Calculated properties

## CaCo₂SiGe (I4mm, no. 107)
SevenNet-l3i5 (machine-learned potential) results
bulk modulus B: 100 GPa

## ScPtPdZn (I4̄m2, no. 119)
MACE-MPA-0 (machine-learned potential) results
bulk modulus B: 142 GPa

## YInAl2 (P4/mmm)
PET-OMat-S (machine-learned potential) results
bulk modulus B: 63 GPa

## YAgTe2 (P-3m1)
DFT (PBEsol) results
bulk modulus B: 58 GPa

## LiCoIrSi (F4̄3m, no. 216), periodic 1/1 multilayer
HSE12s results
bulk modulus B: 223 GPa

## Co2CuAl2 (I4mm)
PET-OMat-S (machine-learned potential) results
bulk modulus B: 163 GPa

## Hg₂ZnCdS₄ (Pm, no. 6), periodic 2/2 multilayer
PET-MAD-S 1.6 (machine-learned potential) results
bulk modulus B: 60 GPa

## Sr₂LiCuP₂ (Pmm2, no. 25), periodic 1/1 multilayer
r2SCAN meta-GGA results
bulk modulus B: 56 GPa

## CsGdSeS (P2/m, no. 10), periodic 1/1 multilayer
DFT (PBEsol) results
bulk modulus B: 40 GPa

## GeInBiSe (P3m1, no. 156)
MACE-MPA-0+D3(BJ) (machine-learned potential) results
bulk modulus B: 37 GPa

## Pd₃CuAgSb (Pmma, no. 51), periodic 2/2 multilayer
DFT (PBEsol) results
bulk modulus B: 158 GPa

## InGaP₂ (P3m1, no. 156), periodic 2/2 multilayer
GFN1-xTB (tight binding) results
bulk modulus B: 71 GPa